Simulation summary

[TASK] extra hydrogen atom in an interstitial position near the boundary between HfO2 (amorphous) and WSe2 (monolayer), 0.3 Å inside 1L WSe2 from interface #1, 1 O neighbours at charge +1, 1 Hf neighbours at charge -1 (remark: one site in one model; a metastable level in HSE06; the same calculation in HSE06 missed its lab check): transition level above valence band of monolayer WSe2 (0/-1) = 0.03 eV